Simulation summary

With DFT-r2SCAN, we obtain for Al₂InGa₃As₆ (aluminum indium gallium arsenide) in Cm a density of 4.833 g/cm³, a mean distance to the nearest neighbour of 2.464 Å, a lattice constant a of 21.11 Å, a lattice constant b of 4.062 Å, a lattice constant c of 7.030 Å and a β of the conventional cell of 109.4 °.